## ZnFeO2 in P-4m2, no. 115, temperature: 300
r2SCAN+U results
share of the heat-carrying phonons' scattering that is by four-phonon collisions in r2SCAN+U at 300 K: 30 %
free path beyond which half of the heat is carried at 300 K by the Boltzmann equation in r2SCAN+U: 12.2 nm